substrate-free ZrO<sub>2</sub> film 6 cation layers thick, cut parallel to the (111) plane of the monoclinic P21/c crystal, clean surfaces, 2 Y substituting for Zr and 1 O vacancy per 49 Å² cell, dopants in the central layers / r²SCAN+rVV10 (remark: not checked against measurements) / mean Y ECoN: 6.3 / average bond length around yttrium: 2.268 Å / mean Bader charge q<sub>B</sub> of yttrium: 2.24 e / nearest-neighbor Y–Y distance: 3.57 Å / min. V_O–Y spacing: 2.01 Å / mean change in the vectors of bonds distant from the dopant sites: 0.06 Å